Formula, Space group, Case, Functional, Remark, Result
HfSiO4, I41/amd, "interstitial H next to interstitial H, charge -1, spin 1/2, about C2 symmetry, nucleus: O with 1 Si at 1.70 Å and 2 Hf at 2.10 to 2.22 Å, 2.57 Å from the atom with the most spin, mean of 2 alike", r2SCAN on HSE06 geometries, this charge is never the stable one; in a test radical the isotropic part was over 25% off the all-electron value, isotropic ¹⁷O hyperfine coupling a -15.9 MHz; axial ¹⁷O hyperfine coupling b (A∥ = a + 2b) -3.15 MHz
"free-standing ZrO2 slab (parent phase: polar orthorhombic Pca21, orientation: (001), cation layers: 3)", -, "polar axis ∥ c, H2O adsorbed on both sides (2 per side per 27 Å² cell), the positive side losing 1 H⁺ per cell to the negative side", HSE06 on r2SCAN+rVV10 geometries, not checked against measurements; sensitive to the arrangement of H, vacuum level at the polarization's positive face minus that at its negative face 0.38 eV